Calculations on the reaction Ru(dmbd)(CO)3 → Ru(dmbd)(CO)2* + CO (Ru(dmbd)(CO)3 = tricarbonyl(2,3-dimethylbutadiene)ruthenium) on a-HfO$_{2}$ surface covered with fluorine at 6.7 atoms/nm² (in-plane cell area 1.19 nm², pressure of the gas 10 Pa) with transition-state theory on rev-vdW-DF2//r²SCAN+rVV10 (remark: this method missed its lab check on sticking probabilities; one patch of a glass that a learned potential made; the slab has a lower form) yield a log10 of the site-normalized net reaction rate in s⁻¹ at 150 °C, with competing channels neglected of -7.6, a log10 of the site-normalized net reaction rate in s⁻¹ at 250 °C, with competing channels neglected of -6.5, a log10 of the site-normalized net reaction rate in s⁻¹ at 350 °C, with competing channels neglected of -5.7 and a log10 of the site-normalized net reaction rate in s⁻¹ at 450 °C, with competing channels neglected of -5.1.